Simulation summary

compound & case & theory & remark & log10 of the equilibrium fractional coverage by the intact molecule, ignoring reactions (250 °C) \\
\hline
aminated m-HfO2(001) with 3.8 bridging NH2/nm² and 3.8 bridging OH/nm² & tricarbonyl(trimethylenemethane)ruthenium adsorbed, 1.06 nm² surface unit cell, gas-phase pressure of 10 Pa & transition-state theory on ωB97M-V//r2SCAN+rVV10 & not checked against measurements; a lower, reacted state exists; the slab has a lower form & -7.0 \\